DFT results

At the PBEsol level, Si diffusion along the coincidence interface of Rh(111) with Si-terminated 3C-SiC(111) (commensurate 4:3 interface supercell, rotated 30°, SiC strained 0.7%/0.7%) (remark: the same calculation in r2SCAN missed its lab check; an idealized interface) shows a diffusion barrier of the Si_RhV_Rh pair along [-101] of 1.19 eV, a diffusion barrier of the Si_RhV_Rh pair along [1-21] of 1.19 eV, an Em(Si_i) along [-101], interstitial or interstitialcy of 1.06 eV and an Em(Si_i) along [1-21], interstitial or interstitialcy of 1.06 eV.

At the r2SCAN level, Si diffusion along the Σ5 (001) twist grain boundary in fcc Rh (remark: this method missed its lab check) shows a diffusion barrier of the Si_RhV_Rh pair along [310] of 0.65 eV, a diffusion barrier of the Si_RhV_Rh pair along [-130] of 0.64 eV, an Em(Si_i) along [310], interstitial or interstitialcy of 1.54 eV and an Em(Si_i) along [-130], interstitial or interstitialcy of 1.58 eV.